{"formula": "MoRh4Pt4", "sg": "I4/mmm, no. 139", "case": "(100) face, thickness t = 8.2 Å", "xc": "HSE06", "remark": "doubtful: it includes the strain energy of another functional's geometry", "specific surface energy [J/m^2]": 2.57}
{"formula": "ordered Mg0.1Cd0.1Zn0.8Te", "sg": "P1, no. 1", "case": "V_Te^{0} (site 9 of 10), 40-site supercell", "xc": "HSE06", "calculated largest energy gap near the Fermi level [eV]": 1.981, "calculated E_gap (HOMO-LUMO) [eV]": 1.981}
{"formula": "Ti2BN", "sg": "Cmcm", "xc": "LDA", "mean density of states in a window of roughly ±0.2 eV centred on EF [states/eV per atom]": 0.356}
{"formula": "Cu2Al3", "sg": "P-3m1, no. 164", "case": "Nb_Al (11-fold site), 1-in-18 replacement", "xc": "optB86b-vdW", "mean density of states in a window of roughly ±0.4 eV centred on EF [states/eV per atom]": 0.315}
{"formula": "Fe4Co4Ni5", "sg": "I4/m, no. 87", "case": "V_Ni^{0} (next to 4 Fe and 8 Ni), 26-site supercell", "xc": "HSE06", "mean density of states in a window of roughly ±0.4 eV centred on EF [states/eV per atom]": 0.307, "spin polarization P close to the Fermi level [%]": -29.61, "net spin magnetization integrated over the cell [Bohr magnetons]": 46.78, "maximum local spin moment [Bohr magnetons]": 3.343}
{"formula": "TiPt2", "sg": "Immm, no. 71", "case": "(010) face, thickness t = 5.7 Å", "xc": "LDA", "mean density of states in a window of roughly ±0.2 eV centred on EF [states/eV per atom]": 1.001}
{"formula": "ordered BaS0.2Se0.8", "sg": "Immm, no. 71", "xc": "PBEsol", "cell volume per atom [Å^3/atom]": 34.4}
{"formula": "RbKS", "sg": "Pnma", "case": "Na substituting for Rb, 1 in 8", "xc": "evGW0@r2SCAN", "calculated largest energy gap near the Fermi level [eV]": 4.025, "calculated E_gap (HOMO-LUMO) [eV]": 4.025}
{"formula": "CsHSe", "sg": "P-1, no. 2", "case": "V_Se^{0}, relative to the pure elements, supercell of 36 atoms", "xc": "MACE-MPA-0 (machine-learned potential)", "remark": "doubtful: it relaxed to a cell whose proportions differ from the given one's by over 8%", "formation enthalpy [eV]": 2.20}
{"formula": "TiRh4Al5", "sg": "P4/mmm, no. 123", "xc": "r2SCAN", "formation energy [eV per atom]": -1.02}
{"formula": "Sr2PdNiAs4", "sg": "Pm", "case": "Pt substituting for Pd, 1 in 4", "xc": "PBEsol", "substitution energy [eV]": -0.06}
{"formula": "Fr2Na3I5", "sg": "C2/m, no. 12", "xc": "r2SCAN", "calculated largest energy gap near the Fermi level [eV]": 3.974, "calculated E_gap (HOMO-LUMO) [eV]": 3.974}
{"formula": "ordered Hf0.5Ti0.5SSe", "sg": "P2/m, no. 10", "xc": "HSE06+D3(BJ)", "calculated band gap Eg [eV]": 0.69}
{"formula": "YZr4O9", "sg": "P1, no. 1", "xc": "SCAN+rVV10", "remark": "doubtful: the average over energy may be far from the value at the Fermi level itself, and can even change the other way", "mean density of states in a window of roughly ±0.4 eV centred on EF [states/eV per atom]": 0.293}
{"formula": "Au4Si", "sg": "C2221, no. 20", "case": "(110) face, thickness t = 14.0 Å", "xc": "r2SCAN+SOC", "remark": "doubtful", "mean density of states in a window of roughly ±0.2 eV centred on EF [states/eV per atom]": 0.172}
{"formula": "ScTi2PtN", "sg": "I4/mcm", "xc": "HISS", "calculated band gap Eg [eV]": 0.00}
{"formula": "CaPt2ZnSi", "sg": "P4/nmm, no. 129", "case": "V_Si^{0}, relative to the pure elements, supercell of 30 atoms", "xc": "r2SCAN", "formation enthalpy [eV]": 2.01}
{"formula": "Ta2NbNi3Al6", "sg": "Cm, no. 8", "case": "Nb_Al^{0} (site 3 of 6), relative to the pure elements, supercell of 36 atoms", "xc": "r2SCAN+SOC", "remark": "doubtful: it includes the strain energy of another functional's geometry", "formation enthalpy [eV]": -0.22}
{"formula": "Mn2Ga5", "sg": "P4/mbm", "case": "(100) surface, 4.3 Å film", "xc": "r2SCAN+rVV10", "remark": "doubtful", "spin polarization P close to the Fermi level [%]": -10.67}
{"formula": "ScNbSi", "sg": "P4/nmm", "xc": "r2SCAN", "mean density of states in a window of roughly ±0.2 eV centred on EF [states/eV per atom]": 0.927}
{"formula": "Rb2PdAgF6", "sg": "I4/mmm", "case": "neutral Rb interstitial, 30-atom cell", "xc": "r2SCAN", "mean density of states in a window of roughly ±0.4 eV centred on EF [states/eV per atom]": 0.205}
{"formula": "Nb3B2", "sg": "P4/mbm", "case": "(101) surface, 4.3 Å film", "xc": "PBEsol", "electron work function [eV]": 3.82, "lab value": "Nb3B2 (P4/mbm): work function = 3.3 eV (thermionic emission)"}
{"formula": "Sc2Co2Si", "sg": "C2/c, no. 15", "xc": "PBEsol", "formation energy [eV per atom]": -0.66}
{"formula": "Bi2Te3-type indium(III) telluride", "sg": "R-3m, no. 166", "case": "Ta_In, dopant: Ta, 25%", "xc": "r2SCAN+rVV10", "unit-cell parameter a [Å]": 4.091, "lattice constant c [Å]": 30.95, "mean dopant-site bond length (CN = 6) [Å]": 2.874, "per-atom volume change ΔV/V0 [%]": -2.974}